DFT results

SrTiO3 in R-3c, Co on Ti's site by hybrid DFT (HSE06) (remark: By its imaginary polar vibration the perfect crystal would distort at 0 K, and these numbers are for the undistorted form) → (+2/+3) thermodynamic transition level above the valence band edge 0.23 eV, (+2/+3) thermodynamic transition level below the conduction band edge 3.17 eV, (+1/+2) thermodynamic transition level above the valence band edge 0.24 eV, (+1/+2) thermodynamic transition level below the conduction band edge 3.16 eV, (0/+1) thermodynamic transition level above the valence band edge 0.40 eV, (0/+1) thermodynamic transition level below the conduction band edge 3.00 eV
orthorhombic Al4SnO7 in Pmn21, H at an interstitial site by hybrid DFT (HSE06) → (-1/+1) thermodynamic transition level above the valence band edge 3.34 eV, (-1/+1) thermodynamic transition level below the conduction band edge 1.33 eV
orthorhombic Y3AlO6 in Cmc21, native Y interstitial by hybrid DFT (HSE06) → (+2/+3) thermodynamic transition level above the valence band edge 4.45 eV, (+2/+3) thermodynamic transition level below the conduction band edge 1.62 eV, (+1/+2) thermodynamic transition level above the valence band edge 4.92 eV, (+1/+2) thermodynamic transition level below the conduction band edge 1.15 eV, (0/+1) thermodynamic transition level above the valence band edge 5.27 eV, (0/+1) thermodynamic transition level below the conduction band edge 0.81 eV
triclinic C3H4BN2Cl3 in P-1, H-site vacancy, atomic position 2i: 0.45, 0.73, 0.86 by hybrid DFT (HSE06) (remark: further charges may be stable) → (0/+1) thermodynamic transition level above the valence band edge 2.25 eV, (0/+1) thermodynamic transition level below the conduction band edge 3.44 eV, (-1/0) thermodynamic transition level above the valence band edge 2.66 eV, (-1/0) thermodynamic transition level below the conduction band edge 3.03 eV
orthorhombic ordered Hg0.25Cd0.75Se in Pmn21, substitutional Li on the Hg site by r²SCAN+rVV10 with HSE06 band edges → (-1/0) thermodynamic transition level above the valence band edge 0.05 eV, (-1/0) thermodynamic transition level below the conduction band edge 1.09 eV
Zn2TeSe in P3m1, Al on Zn's site, site 1b at 1/3 2/3 0.47 by r²SCAN+rVV10 with HSE06 band edges → (0/+1) thermodynamic transition level above the valence band edge 1.48 eV, (0/+1) thermodynamic transition level below the conduction band edge 0.02 eV
monoclinic ZrO2 in P21/c, O-site vacancy complexed with substitutional Ga on the Zr site by hybrid DFT (HSE06) → (+1/+2) thermodynamic transition level above the valence band edge 0.48 eV, (+1/+2) thermodynamic transition level below the conduction band edge 4.73 eV, (-1/+1) thermodynamic transition level above the valence band edge 3.74 eV, (-1/+1) thermodynamic transition level below the conduction band edge 1.47 eV, (-2/-1) thermodynamic transition level above the valence band edge 5.05 eV, (-2/-1) thermodynamic transition level below the conduction band edge 0.16 eV
double perovskite Sr2InNbO6 in P21/c, substitutional Mg on the In site by hybrid DFT (HSE06) → (+1/+2) thermodynamic transition level above the valence band edge 0.70 eV, (+1/+2) thermodynamic transition level below the conduction band edge 4.57 eV, (-1/+1) thermodynamic transition level above the valence band edge 0.98 eV, (-1/+1) thermodynamic transition level below the conduction band edge 4.29 eV